First-principles data

NH2NH adsorbed on Mo(110) precovered with 6.2 O per nm², 1.12 nm² cell | RPBE//rev-vdW-DF2 (remark: the same calculation in rev-vdW-DF2 missed its lab check on clean surfaces) | formation energy (against NH3(g) and H2(g)): 0.57 eV | change in adsorption energy from the clean surface (positive if weaker): 0.02 eV
O interstitial in amorphous InGaZnO₄, at a site where it rests at charge 0 as a peroxide ion, with O bonded to In at 2.22 Å, and O bonded to Ga at 1.92 Å, Ga at 2.08 Å, In at 2.39 Å, Fermi level at the conduction band minimum, against ½O2 | HSE06 (relaxed in HSE06) (remark: a learned potential made the glass; not checked against measurements, and a related check on crystals missed; one site in one model; includes a lasting rearrangement of the glass) | formation energy (charge -1): 0.24 eV | formation energy (charge -2): -1.11 eV
atomic N adsorbed on Ru(10-15) | RPBE//rev-vdW-DF2 (remark: the same calculation in rev-vdW-DF2 missed its lab check) | formation energy (against NH3(g) and H2(g)): 0.08 eV